Computed values

compound & symmetry & theory & modulus of elasticity in shear [GPa] & Young's modulus of elasticity [GPa] \\
\hline
BCTi$_2$ & Cmcm & DFT-LDA & 177 & 427 \\
Dy$_2$IO$_2$ & P$\bar{3}$m1 & r2SCAN+rVV10 & 41 & 105 \\
As$_5$Co$_2$Mn$_3$ & P6$_3$/mmc & r2SCAN meta-GGA & 55 & 140 \\
NbNi4IrCuTe2 & I-4m2 & r2SCAN meta-GGA & 44 & 117 \\
Ni2Pt2B & P63/mmc & r2SCAN meta-GGA & 68 & 187 \\
BaSi7N10 & P1 & r2SCAN meta-GGA & 110 & 268 \\
AlNbPt & Cmcm & r2SCAN meta-GGA & 114 & 290 \\
C$_4$H$_4$O$_4$N$_4$ & Pna2$_1$ & r2SCAN+rVV10 & 7 & 17 \\
InPt$_5$Si & P4/mmm & r2SCAN meta-GGA & 75 & 202 \\
BaCd2O3 & Immm & r2SCAN meta-GGA & 41 & 108 \\
Ni4Ga4Sn & P4/nmm & r2SCAN meta-GGA & 52 & 139 \\
Hf$_8$N$_{12}$ScTi & P$\bar{1}$ & r2SCAN meta-GGA & 142 & 352 \\